Calculated properties

yttrium indium silicide (Y₂In₃Si) (Pmm2)
functional: r2SCAN
σ_abs/V for a small spherical nanoparticle in water at λ = 400–700 nm: 14 μm²/μm³
σ_abs/V for a small spherical nanoparticle in water at λ = 700–1350 nm: 4.5 μm²/μm³

intermetallic Y₃NiIr₂Al₃ (P6̄2m)
functional: r2SCAN
remark: metallic, and in good metals electrons carry most of the heat
bulk modulus divided by modulus of rigidity: 3.28
longitudinal sound velocity: 4.63 km s⁻¹
transverse sound velocity: 2.16 km s⁻¹
average sound speed v_avg: 2.43 km s⁻¹
characteristic Debye temperature Θ: 273 K
minimum lattice contribution to the thermal conductivity: 0.71 W/mK

CsSO₃F (P2₁/c)
functional: r2SCAN
energy separation between the two highest valence bands: 0.00 eV

C₆H₅ClN₂O₂ (P1̄)
functional: r2SCAN+rVV10 shifted to the HSE06 gap
calculated optical absorption onset relative to Eg: 0.01 eV
direct absorption onset at α = 10 μm⁻¹: 2.81 eV
direct optical absorption coefficient α at λ = 589 nm: 0.00 per μm
maximum theoretical PV efficiency for a 0.5-micrometer-thick absorber (direct absorption only): 6.0 %